DFT results

When the Li_{C} defect in 4H-silicon carbide (space group P63mc) (4H phase, Li displaced from the quasi-cubic C site into an interstitial-vacancy-like geometry, -1 charge state, 1×10²⁰ defects per cm³, without phonon-electron scattering, isotropic average) is calculated with PBEsol (partly with r²SCAN force constants) + T-matrix and Boltzmann transport (remark: the same calculation in r2SCAN missed its lab check on dopants that give free carriers; the defect's scattering is probably a little low; from a small supercell, whose images affect the defect strongly), the κ_lat at 300 K with the defect modeled as a pure force-constant perturbation is 179 W/m-K.